First-principles data

Task: estimate the DFT (r2SCAN) result for Y6AlGaSe4 (C2/m).
Answer: minimum optical phonon frequency ω_min at the Γ point (imaginary modes negative) 87.03 1/cm